Simulation summary

Formula	Symmetry	Case	Functional	Result
monoclinic InYN2	P2_1/m	(010) in-plane biaxial strain of +1.5%	DFT-r2SCAN	distance from nitrogen to the furthest atom in its first coordination sphere 2.526 Å; out-of-plane strain normal to (010) -1.065 %
orthorhombic MoTiN	Imma	uniaxial strain ∥ [010]: +1%	DFT-PBEsol	distance from nitrogen to the furthest atom in its first coordination sphere 2.150 Å; average transverse strain -0.299 %
monoclinic Ge3Si3N8	Cc	(100) in-plane biaxial strain of -0.5%	DFT-PBEsol	distance from nitrogen to the furthest atom in its first coordination sphere 1.859 Å; out-of-plane strain normal to (100) 0.339 %
monoclinic ZrGeSi4N8	Pm	(001) in-plane biaxial strain of -1.2%	DFT-PBE	distance from nitrogen to the furthest atom in its first coordination sphere 1.890 Å; out-of-plane strain normal to (001) 0.889 %
Mo2NbCN2	Pm	-2.4% biaxial strain in the (001) plane	DFT-PBEsol	distance from nitrogen to the furthest atom in its first coordination sphere 2.143 Å; out-of-plane strain normal to (001) 2.862 %
Hf3ZrN2	Amm2	-0.75% biaxial strain in the (100) plane	DFT-PBE	distance from nitrogen to the furthest atom in its first coordination sphere 2.280 Å; out-of-plane strain normal to (100) 0.402 %
monoclinic Al2InN3	Cm	(010) in-plane biaxial strain of -1.2%	DFT-PBE	distance from nitrogen to the furthest atom in its first coordination sphere 2.173 Å; out-of-plane strain normal to (010) 0.861 %
GeSi2N4	Cc	-1% uniaxial strain along [001]	DFT-PBEsol	distance from nitrogen to the furthest atom in its first coordination sphere 1.847 Å; average transverse strain 0.190 %
orthorhombic MoZr3N4	Cmmm	uniaxial strain ∥ [010]: -0.75%	DFT-PBEsol	distance from nitrogen to the furthest atom in its first coordination sphere 2.246 Å; average transverse strain 0.119 %
monoclinic AlInSc2N4	P2/m	(010) in-plane biaxial strain of -2%	DFT-PBE	distance from nitrogen to the furthest atom in its first coordination sphere 2.285 Å; out-of-plane strain normal to (010) 1.124 %
orthorhombic Al2GaN3	C222	(100) in-plane biaxial strain of +3%	DFT-r2SCAN	distance from nitrogen to the furthest atom in its first coordination sphere 1.971 Å; out-of-plane strain normal to (100) -3.413 %
orthorhombic NbTi2N3	Immm	-	DFT-PBE	distance from nitrogen to the furthest atom in its first coordination sphere 2.203 Å
Nb3MoN4	Pmm2	+1.5% uniaxial strain along [010]	DFT-r2SCAN	distance from nitrogen to the furthest atom in its first coordination sphere 2.245 Å; average transverse strain -0.301 %
orthorhombic Nb5Hf3C2N6	Amm2	(001) in-plane biaxial strain of +2%	DFT-r2SCAN	distance from nitrogen to the furthest atom in its first coordination sphere 2.366 Å; out-of-plane strain normal to (001) -1.499 %
Hf3ZrN4	Cmmm	-1.5% biaxial strain in the (001) plane	DFT-PBEsol	distance from nitrogen to the furthest atom in its first coordination sphere 2.276 Å; out-of-plane strain normal to (001) 1.089 %
orthorhombic Sc4YN5	Immm	(001) in-plane biaxial strain of +1.5%	DFT-PBE	distance from nitrogen to the furthest atom in its first coordination sphere 2.384 Å; out-of-plane strain normal to (001) -0.659 %
TaNb2CN2	Imm2	+2% biaxial strain in the (010) plane	DFT-PBE	distance from nitrogen to the furthest atom in its first coordination sphere 2.400 Å; out-of-plane strain normal to (010) -0.846 %
beta-TaNO	P2_1/c	uniaxial strain ∥ [001]: -3.6%	DFT-PBE	distance from nitrogen to the furthest atom in its first coordination sphere 2.146 Å; average transverse strain 0.864 %
orthorhombic VNbN2	Pmm2	(001) in-plane biaxial strain of +1.6%	DFT-PBE	distance from nitrogen to the furthest atom in its first coordination sphere 2.206 Å; out-of-plane strain normal to (001) -0.835 %
orthorhombic InSc2N3	Immm	(001) in-plane biaxial strain of -1.2%	DFT-PBEsol	distance from nitrogen to the furthest atom in its first coordination sphere 2.327 Å; out-of-plane strain normal to (001) 0.730 %